Computed values

PET-OMAD-S (machine-learned potential) gives K2CuSb (Cmcm) (+2% biaxial strain in the (001) plane) a strain energy of 2.486 meV atom⁻¹ and an average of the two in-plane principal stresses (tension taken as positive) of 0.622 GPa.

PBE gives tetragonal BaHf2O6Sr (No. 121) (-1% (110) biaxial strain) a strain energy of 3.415 meV atom⁻¹ and an average of the two in-plane principal stresses (tension taken as positive) of -3.684 GPa.